With r²SCAN, we obtain for Re2Co21B6 [Fm-3m] a formation energy of the most stable exchange antisite pair of 0.77 eV.

With r2SCAN+rVV10, we obtain for MgZn3Te4 [I-42m] a K_0 of 48 GPa.

Calculations on Mg2ZnS3 [Cmc21] with r²SCAN yield a formation energy from the elements of -1.42 eV/atom.

Calculations on OsSbS [P21/c] with HSE06 with spin-orbit coupling where it matters, at 300 K yield a HSE06 hole DOS mass of 2.62 mₑ.

With r²SCAN, we obtain for Ba2BiSbO6 [R-3] an ε(0) of 30.7.

With r²SCAN, we obtain for the (10-11) facet of Lu2Se [P63/mmc] a surface energy σ of 0.99 J m-2.

With r²SCAN, we obtain for a neutral vacancy on the N sublattice in Y5ThN6 [C2/m] a M_tot(with vacancy) − M_tot(pristine) of 0.00 μ_B.

Calculations on the (10-17) facet of ilmenite sodium niobium oxide with r²SCAN yield a surface energy σ of 0.56 J m-2.

Calculations on Co5Al6 [P-3m1] with r²SCAN yield a V/N of 12.3 Å^3/atom.

Calculations on ZnRh2O4 [Fd-3m] with r²SCAN yield a crystallographic density D_x of 7.20 g/cm³ and a cohesion energy of 4.53 eV/atom.

With HSEsol, we obtain for ZnSc2O4 spinel a net spin moment of 0.00 Bohr magnetons per atom.

Calculations on (NSF3)15(NTeF3) [Cm] with HSE06+D3 yield a net spin moment of 0.00 Bohr magnetons per atom.

Calculations on Gd2Ni2O5 [Ima2] with r2SCAN+U yield a net spin moment of 0.00 Bohr magnetons per atom.

Calculations on an interstitial F atom in Zr3InN [Cmcm] with r²SCAN yield a binding energy of a single interstitial F atom of 3.41 eV, a relaxation volume of one F interstitial of 5.8 Å3 and a change in total cell magnetisation on addition of one fluorine atom of 0.00 μ_B.

Calculations on NiPdSi [P-62m] with GGA-PBEsol yield a K_0 of 213 GPa.

With r2SCAN+rVV10, we obtain for CdI2-type iridium ditelluride a formation energy from the elements of -0.30 eV/atom.